Calculations on La2PdCu (space group P4/mmm) with DFT-HSE06 yield an electronic density of states near the Fermi level (within about 0.2 eV) of 0.818 states/eV per atom, an avg. Fermi velocity vF of 4.851 10⁵ m/s, an isotropic shear modulus μ (Hill approximation) of 17.31 GPa, a VRH-averaged elastic modulus E of 47.38 GPa, a second-order elastic constant C11 of 92.08 GPa and a second-order elastic constant C12 of 45.45 GPa.
Calculations on Au2 In2 Pb1 Sb1 (space group R3m, rhombohedral) with DFT-HSE06 yield an electronic density of states near the Fermi level (within about 0.2 eV) of 0.302 states/eV per atom.
With r²SCAN+SOC, we obtain for Au2 Ba1 Sn2 (space group I4/mmm, tetragonal) (keeping the BaAu₂Ga₂ lattice) an electronic density of states near the Fermi level (within about 0.2 eV) of 0.381 states/eV per atom.
With r²SCAN+D3(BJ), we obtain for MgZr3 (space group I4/mmm) (+0.75% biaxial strain in the (001) plane) (remark: doubtful: the average over energy may be far from the value at the Fermi level itself, and can even change the other way) an electronic density of states near the Fermi level (within about 0.2 eV) of 0.757 states/eV per atom.
With vdW-DF2, we obtain for Nb3Cu2 (space group I4/mmm) (on the lattice of V3Cu2) an electronic density of states near the Fermi level (within about 0.2 eV) of 0.609 states/eV per atom.
With N12, we obtain for ordered Sn₀.₃₇₅Ge₀.₆₂₅ (space group Cm, monoclinic) an electronic density of states near the Fermi level (within about 0.2 eV) of 0.059 states/eV per atom.
With LDA (VWN), we obtain for 2H-TaTe2 (space group P63/mmc) an electronic density of states near the Fermi level (within about 0.2 eV) of 0.892 states/eV per atom.
Calculations on ScTiCu (space group P4/nmm) with DFT-PBEsol yield an electronic density of states near the Fermi level (within about 0.2 eV) of 1.260 states/eV per atom, an isotropic shear modulus μ (Hill approximation) of 39.65 GPa, a VRH-averaged elastic modulus E of 104.9 GPa, a second-order elastic constant C11 of 140.8 GPa, a second-order elastic constant C12 of 58.42 GPa and a second-order elastic constant C13 of 88.91 GPa.
With DFT (LDA), we obtain for Au1 Cu4 Zr1 (space group F4̄3m, cubic) an electronic density of states near the Fermi level (within about 0.2 eV) of 0.553 states/eV per atom.
With DFT-PBEsol, we obtain for Ag2 Pd1 Pt1 (space group P4/mmm, tetragonal) an electronic density of states near the Fermi level (within about 0.2 eV) of 0.568 states/eV per atom, an avg. Fermi velocity vF of 5.900 10⁵ m/s, an isotropic shear modulus μ (Hill approximation) of 48.96 GPa, a VRH-averaged elastic modulus E of 134.2 GPa, a second-order elastic constant C11 of 281.1 GPa and a second-order elastic constant C12 of 103.2 GPa.
With DFT-PBEsol, we obtain for Ge1 La1 N1 Pt1 (space group P4/nmm, tetragonal) an electronic density of states near the Fermi level (within about 0.2 eV) of 0.365 states/eV per atom.
Calculations on Co2CuAl (space group Fm-3m) with WC yield an electronic density of states near the Fermi level (within about 0.2 eV) of 1.193 states/eV per atom, an avg. Fermi velocity vF of 2.099 10⁵ m/s, a spin polarisation of the electronic states near the Fermi level of -74.07 % and a maximum spin magnetic moment on a single atom of 0.621 Bohr magnetons.
With DFT-r2SCAN, we obtain for L12-ordered Fe₃Pt (-2.4% equibiaxial strain in (110)) an electronic density of states near the Fermi level (within about 0.2 eV) of 0.734 states/eV per atom, an avg. Fermi velocity vF of 3.568 10⁵ m/s, a spin polarisation of the electronic states near the Fermi level of -69.57 %, a maximum spin magnetic moment on a single atom of 3.088 Bohr magnetons, an E_strain of -0.041 meV atom⁻¹ and a direction-averaged in-plane stress σip (positive for tension) of -2.654 GPa. In experiments on unstrained Fe3Pt (ordered fcc, Pm-3m), the ordered moment is 2.7 μB (for Fe).
Calculations on Heusler MnCo2Ti (space group Fm-3m) with revTPSS yield an electronic density of states near the Fermi level (within about 0.2 eV) of 0.491 states/eV per atom, an avg. Fermi velocity vF of 3.144 10⁵ m/s, a spin polarisation of the electronic states near the Fermi level of 67.42 % and a maximum spin magnetic moment on a single atom of 3.141 Bohr magnetons.
Calculations on Pb6 Pd1 Pt1 Sr2 (space group Amm2, orthorhombic) (keeping the Sr₂PdPtSn₆ lattice) with DFT-PBEsol yield an electronic density of states near the Fermi level (within about 0.2 eV) of 0.348 states/eV per atom.
Calculations on Si2 V1 (space group Cmcm, orthorhombic) (keeping the TiSi₂ lattice) with DFT (LDA) yield an electronic density of states near the Fermi level (within about 0.2 eV) of 0.613 states/eV per atom.
With PBEsol+SOC, we obtain for Ga1 Hf1 Ir1 Ru1 (space group F4̄3m, cubic) an electronic density of states near the Fermi level (within about 0.2 eV) of 0.095 states/eV per atom.
Calculations on Al1 As4 N1 Sb4 (space group I4̄, tetragonal) (keeping the Sb₄GaNAs₄ lattice) with DFT-r2SCAN yield an electronic density of states near the Fermi level (within about 0.2 eV) of 0.073 states/eV per atom.
Calculations on Pd1 Ru1 Si2 (space group P4/mmm, tetragonal) with LDA (VWN) yield an electronic density of states near the Fermi level (within about 0.2 eV) of 0.445 states/eV per atom and an avg. Fermi velocity vF of 5.192 10⁵ m/s.
With optB88-vdW, we obtain for Y2InSn (space group Amm2) an electronic density of states near the Fermi level (within about 0.2 eV) of 0.755 states/eV per atom and an avg. Fermi velocity vF of 3.447 10⁵ m/s.
With SG4, we obtain for Mg1 N1 Sc1 Zr2 (space group P4/mmm, tetragonal) an electronic density of states near the Fermi level (within about 0.2 eV) of 0.471 states/eV per atom, an isotropic shear modulus μ (Hill approximation) of 82.93 GPa, a VRH-averaged elastic modulus E of 202.9 GPa, a second-order elastic constant C11 of 257.0 GPa, a second-order elastic constant C12 of 73.48 GPa and a second-order elastic constant C13 of 60.68 GPa.
Calculations on Fe1 La1 Mn1 Sn2 (space group I4̄m2, tetragonal) with LAK (remark: not the ground state) yield an electronic density of states near the Fermi level (within about 0.2 eV) of 0.528 states/eV per atom, a spin polarisation of the electronic states near the Fermi level of -52.58 % and a maximum spin magnetic moment on a single atom of 3.940 Bohr magnetons.
With DFT-r2SCAN, we obtain for Al1 Cu1 (space group P4/mmm, tetragonal) an electronic density of states near the Fermi level (within about 0.2 eV) of 0.255 states/eV per atom and an avg. Fermi velocity vF of 9.688 10⁵ m/s.
With OFR2, we obtain for Sb2 Sr1 Tl2 (space group R3̄m, rhombohedral) an electronic density of states near the Fermi level (within about 0.2 eV) of 0.145 states/eV per atom.